{"formula": "gaseous IrO2(OH)2", "case": "name: dihydroxodioxoiridium", "xc": "ωB97X-D3(BJ)", "vibrational zero-point energy [eV]": 0.949, "harmonic frequency of the softest vibrational mode [1/cm]": 111, "harmonic wavenumber of the highest-frequency mode [1/cm]": 3847}
{"formula": "rutile GeO2", "sg": "P42/mnm", "case": "interstitial F", "xc": "DD-RSH-CAM", "d_min(F–Ge), q = +1 [angstrom]": 1.82, "d_min(F–O), q = -1 [angstrom]": 2.11}
{"formula": "Ti(OMe)4 adsorbed on bare RuAl(110)", "case": "coverage 1.00 per nm², intact", "xc": "r2SCAN+rVV10", "slab deformation energy [eV]": 0.33, "adsorbate preparation energy [eV]": 3.21, "interaction term of the adsorption energy, with adsorbate and surface in their deformed geometries [eV]": -6.28, "nonlocal correlation contribution to the adsorption energy (dispersion) [eV]": -0.88}
{"formula": "amorphous InGaZnO4 cooled from the melt at 3 K/ps", "case": "Ga atom (bonded to 4 O; 2.43 Å from the defect) at interstitial H (charge -1; as a hydroxyl; nearest metals Ga at 2.4 Å, In at 2.5 Å, Zn at 2.6 Å, In at 2.6 Å and Ga at 3.5 Å)", "xc": "HSE06 on r2SCAN geometries", "remark": "such values missed their lab check; a learned potential made the glass; metals trap two of the electrons, and in HSE06 such forms are almost never as stable as charge +1; includes a lasting rearrangement of the glass", "⁷¹Ga quadrupole coupling constant (C_Q) [MHz]": -26.1}
{"formula": "NH2/H-terminated Si(100)-(2×1) (one of each per dimer, all NH2 on the same side of the dimer row)", "case": "surface N atom (bonded to 2 H and Si, and to Mo of the adsorbate; 0.1 Å above the adsorbate-free surface's top heavy atom; one of 2 alike) beside reacted MoO2Cl2 (split into Cl2MoO (on N) and O (on Si)), coverage 0.85 per nm²", "xc": "r2SCAN ΔSCF on r2SCAN+rVV10 geometries", "remark": "its lab check passed, but had no case like this; other products may be lower", "N 1s BE (vs. E_vac of the adsorbate-free surface, one-point calibration to experiment) [eV]": 403.04}
{"formula": "hcp Ru(0001) / 14.3 O atoms per nm² / CsCl-type RuAl(110) junction", "case": "listed from the bottom up, matched at 15:8 surface cells, strained by up to 2%, close-packed rows parallel", "xc": "r2SCAN + Landauer transport", "remark": "this method missed its lab check on sharp joins of pure metals; an idealized interface; may not be converged; it has moments that may be an artifact; a lower structure may exist", "Sharvin-corrected specific resistance [fΩ m²]": 2.39, "mean electron reflectivity seen from the lower Ru [%]": 80.4, "mean R for electrons entering the interface from the upper RuAl [%]": 75.9, "area-normalised Landauer conductance, G/A [×10¹⁵ S/m²]": 0.3263}
{"formula": "16-formula-unit anatase TiO2 cell containing 2 Al_Ti and 1 oxygen vacancy (V_O)", "case": "one quasi-random cell, stress-free, space group P1, the ideal anatase cell's axes a ≤ b", "xc": "r2SCAN+rVV10", "remark": "this method missed its lab check", "frequency of the soft mode polarized along a [1/cm]": 275, "polar soft-mode frequency ωSM along b [1/cm]": 275, "frequency of the soft mode polarized along c [1/cm]": 322, "soft-mode share of the a-axis lattice permittivity": 0.11, "fraction of the b-axis ionic permittivity due to the soft mode": 0.14, "soft-mode fraction of the ionic dielectric constant along c": 0.10}
{"formula": "the gas-phase ligand exchange ScCl3 + AlH(CH3)2 → ScHCl2 + Al(CH3)2Cl", "xc": "ωB97X-D3(BJ)", "ΔS of reaction at 1 bar and 298 K [J/(mol K)]": 11.2, "zero-point vibrational energy contribution to the heat of reaction [kJ mol⁻¹]": -2.1}
{"formula": "monoclinic hafnium(IV) oxide", "sg": "P2_1/c, No. 14", "case": "arsenic-for-oxygen substitution (As_O), on the 4e site with 3 Hf + 1 O neighbours at a mean 2.19 Å", "xc": "r2SCAN with HSE06 band edges", "remark": "a charge may not be stable; the host's gap may be too narrow; this method missed its lab check", "(+3/+2) triple donor level above the valence band [eV]": 2.48, "(+3/+2) triple donor level below the conduction band [eV]": 3.20, "(+2/+1) double donor level above the valence band [eV]": 2.67, "(+2/+1) double donor level below the conduction band [eV]": 3.01}
{"formula": "reaction Ru(tmm)(CO)3* → Ru(CH2C(CH)CH2)(CO)3* + H* on Ru/Si-terminated CsCl-type RuSi(110)", "case": "tmm: trimethylenemethane", "xc": "r2SCAN+rVV10//rev-vdW-DF2", "remark": "the same calculation in rev-vdW-DF2 missed its lab check; the barrier may be too low, as DFT didn't follow the whole path", "ETS − EIS, with the adsorbed reactant as initial state [eV]": 0.97, "Ea,app (from the gas-phase reactant) [eV]": 0.35}
{"formula": "oxygen at the coincidence-lattice interface of rhodium (111) with the titanium-terminated (111) face of TiN", "case": "most stable site, one solute atom per 1.00 nm², matched at 16:13 surface cells, rotated by 13.9°, TiN strained by -0.4% and -0.4%", "xc": "DFT-r2SCAN", "remark": "an idealized interface, with no sites tried inside the TiN", "minimum O-Ti distance from the solute [angstrom]": 1.97, "minimum O-Rh distance from the solute [angstrom]": 2.24, "minimum O-N distance from the solute [angstrom]": 2.63, "Bader charge of solute O [e]": -1.19, "O solute Voronoi volume [Å³]": 9.5}
{"formula": "the gas-phase ligand exchange BCl3 + SiH2Cl2 → BHCl2 + SiHCl3", "xc": "transition-state theory with Eckart tunneling on CCSD(T)//ωB97X-D3(BJ)", "remark": "not checked against measurements", "log10 k_HPL at 100 °C (k in cm³/molecule/s)": -29.0, "log10 k_HPL at 200 °C (k in cm³/molecule/s)": -25.9, "log10 k_HPL at 300 °C (k in cm³/molecule/s)": -23.9, "log10 k_HPL at 400 °C (k in cm³/molecule/s)": -22.5}